{"formula": "intermediate of the gas-phase ligand exchange Ir(acac)(CO)2 + Al(CH3)2Cl → IrCl(CO)2 + Al(acac)(CH3)2", "case": "singlet, with both the old and the new bonds; acac: acetylacetonate", "xc": "ωB97M-V//ωB97X-D3(BJ)", "remark": "not checked against measurements", "enthalpy relative to the separated reactants at 298 K [kJ/mol]": -82.9}
{"formula": "exit-channel complex of the protolysis RuF₅(g) + N₂H₄(g) → Ru(NH₂NH)F₄(g) + HF(g)", "case": "quartet", "xc": "PW6B95-D3(BJ)//ωB97X-D3(BJ)", "remark": "not checked against measurements; spin-contaminated", "enthalpy relative to the separated reactants at 298 K [kJ/mol]": -207.5}
{"formula": "pre-reactive complex in the gas-phase reaction of C₆H₅NH₂ with Si(OH)(OSiH₃)₃ to give H₂O and Si(OSiH₃)₃(NHC₆H₅)", "case": "singlet; second reactant: a molecular model of a lone silanol; surface modeled: silica", "xc": "PBE0-D3(BJ)//ωB97X-D3(BJ)", "remark": "not checked against measurements", "enthalpy relative to the separated reactants at 298 K [kJ/mol]": -31.3}
{"formula": "the reactant complex of the gas-phase ligand exchange PtF6 + AlH(CH3)2 → PtHF5 + Al(CH3)2F", "case": "triplet", "xc": "r2SCAN-D4//ωB97X-D3(BJ)", "remark": "not checked against measurements; strong spin-orbit coupling is left out", "enthalpy relative to the separated reactants at 298 K [kJ/mol]": -413.1}
{"formula": "post-reaction complex for the gas-phase ligand metathesis Al(C₂H₅)₃ + AlH₃ → AlH(C₂H₅)₂ + AlH₂(C₂H₅)", "case": "singlet", "xc": "PW6B95-D3(BJ)//ωB97X-D3(BJ)", "remark": "not checked against measurements", "enthalpy relative to the separated reactants at 298 K [kJ/mol]": -151.4}
{"formula": "reactant complex of the gas-phase abstraction Ru(CH2CHCHCH2)(PhEt) + CH3 → Ru(cyclo[C(CH2CH2)CHCHCHCHCH])(CH2CHCHCH2) + CH4", "case": "doublet; PhEt: ethylbenzene", "xc": "PW6B95-D3(BJ)//ωB97X-D3(BJ)", "remark": "not checked against measurements", "enthalpy relative to the separated reactants at 298 K [kJ/mol]": -5.4}
{"formula": "reactant complex of the gas-phase oxidative addition Ru(CH3)Cp(CO) + Si2H6 → Ru(SiH3)2(CH3)Cp(CO)", "case": "singlet", "xc": "PBE0-D3(BJ)//ωB97X-D3(BJ)", "remark": "not checked against measurements", "enthalpy relative to the separated reactants at 298 K [kJ/mol]": -167.2}
{"formula": "the reactant complex of the gas-phase protolysis HfCl4 + CH3OH → Hf(CH3O)Cl3 + HCl", "case": "singlet", "xc": "ωB97M-V//ωB97X-D3(BJ)", "remark": "not checked against measurements", "enthalpy relative to the separated reactants at 298 K [kJ/mol]": -83.3}
{"formula": "pre-reactive complex in the gas-phase reaction of Si(OCH₃)₃(CH₂CH₂CH₃) with HOSiH₂OSiH₂OH to give Si(OCH₃)₂(CH₂CH₂CH₃)(OSiH₂OSiH₂OH) and CH₃OH", "case": "singlet; second reactant: a molecular model of a pair of neighbouring silanols; surface modeled: silica", "xc": "ωB97M-V//ωB97X-D3(BJ)", "remark": "not checked against measurements", "enthalpy relative to the separated reactants at 298 K [kJ/mol]": -57.1}
{"formula": "Co(CO)₃···CH₃CH₂I precursor complex on the gas-phase oxidative-addition pathway to Co(C₂H₅)I(CO)₃", "case": "doublet", "xc": "PW6B95-D3(BJ)//ωB97X-D3(BJ)", "remark": "not checked against measurements", "enthalpy relative to the separated reactants at 298 K [kJ/mol]": -51.8}
{"formula": "intermediate of the gas-phase reaction Si(OCH3)3(CH2CH2CH3) + cyclo[OSiH2OSiH2OSiH2] → Si(OCH3)2(CH2CH2CH3)(OSiH2OSiH2OSiH2OCH3)", "case": "singlet, with both the old and the new bonds; second reactant: a molecular model of a siloxane ring of three Si; surface modeled: silica", "xc": "PW6B95-D3(BJ)//ωB97X-D3(BJ)", "remark": "not checked against measurements", "enthalpy relative to the separated reactants at 298 K [kJ/mol]": 22.6}
{"formula": "reactant complex of the gas-phase ligand exchange Mo(CH2CHCH2)Cp(CO)2 + AlCl3 → Mo(CH2CHCH2)Cl(CO)2 + AlCpCl2", "case": "singlet", "xc": "ωB97M-V//ωB97X-D3(BJ)", "remark": "not checked against measurements", "enthalpy relative to the separated reactants at 298 K [kJ/mol]": -104.3}